First-principles data

## Zr diffusion along the Σ5(210)[001] STGB in fcc Cu
r²SCAN results
remark: this method missed its lab check
energy penalty for substitutional occupancy by Zr relative to its most stable state there: 0.40 eV
excess energy of the Zr_Cu–V_Cu defect complex over the most favorable Zr state there: 0.00 eV
energy of the Zr interstitial/interstitialcy relative to the lowest-energy Zr configuration there: 0.52 eV